* Ta5V (Cmmm, #65): r2SCAN meta-GGA size of the spin moment per vanadium atom with spin-orbit interaction included 1.53 μ_B
* Cl6NS2Sb (Immm, #71): r2SCAN with spin–orbit coupling hole-band spin splitting 0.00 meV, valence-band spin-splitting coefficient α 0.00 eV Å, magnitude of the conduction-band spin splitting 0.00 meV, conduction-band spin-splitting coefficient α 0.00 eV Å